r2SCAN+rVV10 with HSE06 band edges predicts that ZrO2(111) [Fm-3m] on a PbSe(100) [Fm-3m] substrate has a valence band offset of ZrO2 with respect to PbSe of -3.01 eV and a conduction band offset of ZrO2 with respect to PbSe of 1.68 eV.

r2SCAN+rVV10 gives GaS on PtTeS an areal binding energy of 13.8 meV Å⁻², an interfacial distance of 3.35 Å and an interfacial dipole step ΔV of -0.191 eV.